## Ni2Sc3As3 (space group #44)
r2SCAN+rVV10 results
net spin moment: 0.00 μ_B/atom

## AlKH4 (space group #40)
r²SCAN results
heat of formation: -0.25 eV per atom
measured: AlKH4 (Pnma): formation enthalpy = -183.7 kJ/mol (single crystal, 298 K)

## Hg2Pd (space group #225), wavelength: 633, thickness: 10
GGA-PBEsol results
C*: 10
flat-surface solar absorptance: 25 %
visible light transmittance of a 10 nm thick film: 41 %
width of the photon-energy range with indefinite permittivity: 0.00 eV

## Au2PtTe6 (space group #162)
r2SCAN+rVV10 results
current spin polarisation (positive for majority spin): 0.0 %
v_F (rms): 9.09 10⁵ m/s
lowest intraband plasma frequency over all polarization directions: 5.33 eV
ρλ: 15.1 10⁻¹⁶ Ω m²
best-axis ρλ product: 12.8 10⁻¹⁶ Ω m²
resistivity × electron MFP, worst axis: 16.7 10⁻¹⁶ Ω m²